r2SCAN+rVV10 predicts that Y2Pt4ZnGa3 in P-4m2 has a DOS within ~0.2 eV of E_F of 0.408 states/eV per atom.

DFT (PBEsol) predicts that KH3NBr in P2_1 (remark: doubtful) has a reciprocal of the direction-averaged inverse hole effective mass of 5.302 m0.

DFT-LDA predicts that Pb8Se5STe2 in F222 has a theoretical smallest direct gap of 0.263 eV.

DFT (PBEsol) predicts that Cs2AuCuTe2 in C2/m has a K_0 of 13 GPa.

r2SCAN meta-GGA gives InAl5P6 in C222 a longest P bond length in the first coordination shell of 2.525 angstrom.

GAM predicts that Mg2ScNi9 in R-3m (+1% (0001) biaxial strain) has a DOS within ~0.4 eV of E_F of 1.047 states/eV per atom, a spin polarization near E_F of -42.85 % and a maximum local spin moment of 0.388 Bohr magnetons.

r2SCAN meta-GGA predicts that FeIr3 in Pm-3m (+0.75% uniaxial strain along [110]) has a theoretical E_gap of 0.00 eV.

mBJ gives GaAl4AsSb4 in Imm2 a reciprocal of the direction-averaged inverse hole effective mass of 0.225 m0.

HSEsol predicts that TiPt2S2Se4 in P3m1 has a theoretical E_gap of 0.34 eV.

HSE06 hybrid DFT gives Au2Cu3NiBi2 in Amm2 a theoretical E_gap of 0.00 eV.

PET-OMat-S (machine-learned potential) predicts that Au4TeSeS6 in P1 (remark: doubtful: it relaxed to a cell whose proportions differ from the given one's by over 8%; without LO-TO splitting) has a highest-frequency Γ mode without LO–TO splitting of 374 1/cm.

r2SCAN+rVV10 gives SiGe8C7 in P3m1 a formation energy per atom of 0.58 eV/atom.

DFT-LDA gives Co4NiCu3 in R-3m a DOS within ~0.2 eV of E_F of 1.133 states/eV per atom, a spin polarization near E_F of -70.76 % and a maximum local spin moment of 1.545 Bohr magnetons.

r2SCAN meta-GGA gives CaCdSn in P6_3/mmc (remark: without LO-TO splitting) a highest-frequency Γ mode without LO–TO splitting of 196 1/cm.

PBEsol+DMFT predicts that SrGd2NiO5 in Immm has a largest long-lived d-shell local moment in the paramagnetic state of 1.826 Bohr magnetons and a largest unscreened (instantaneous) d-shell local moment of 1.881 Bohr magnetons.

rev-vdW-DF2 predicts that Ti3STe5 in P3m1 (+3% (0001) biaxial strain) has a DOS within ~0.2 eV of E_F of 0.577 states/eV per atom, a strain energy of 12.62 meV atom⁻¹ and a half-trace of the in-plane stress tensor (compression negative) of 2.612 GPa.

HSE06+D3 predicts that CSe2 in Pnma (at 4 GPa) has a theoretical smallest direct gap of 2.195 eV.

r2SCAN meta-GGA predicts that Zr2Mo2CN3 in Imm2 (+0.5% [010] uniaxial strain) has a cell length a of 3.017 angstrom, a b-axis lattice constant of 11.59 angstrom, a unit-cell edge length c of 5.245 angstrom, a calculated density of 7.760 g/cm3, a mean NN distance of 2.194 angstrom and a minimum first-shell coordination distance d_min of C of 2.121 angstrom.

HSE06 hybrid DFT gives TlHgF3 in Pm-3m a theoretical smallest direct gap of 5.245 eV and a median photon energy of the optical transitions of 8.759 eV.

GFN1-xTB (tight binding) predicts that ordered Sn0.0625Ge0.8125Si0.125 in P3m1 has a theoretical E_gap of 0.00 eV.

PET-OMAD-S (machine-learned potential) gives LaYSbAs in R3m an atomic volume of 28.7 Å3/atom.

HSE06 hybrid DFT predicts that Pb4Sn2S3Se3 in Cm (-1% (100) biaxial strain) has a longest Se bond length in the first coordination shell of 3.211 angstrom and an ε_zz (z normal to the (100) plane) of 0.865 %.

HSE06 hybrid DFT predicts that L12 TiPd3 in Pm-3m (+2.4% biaxial strain in the (111) plane) has a strain energy of 19.07 meV atom⁻¹ and a half-trace of the in-plane stress tensor (compression negative) of 8.124 GPa.

SevenNet-l3i5 (machine-learned potential) gives MgGa2SnN4 in Pmm2 (-3.6% [010] uniaxial strain) a strain energy of 10.79 meV atom⁻¹ and a uniaxial stress σ (positive in tension) of -7.507 GPa.